DFT results

## Cs2TlInTe2 in Pm, 2 + 2 superlattice
r²SCAN results
average distance between Tl and its 3 nearest neighbours: 3.199 Å
average distance between In and its 3 nearest neighbours: 3.118 Å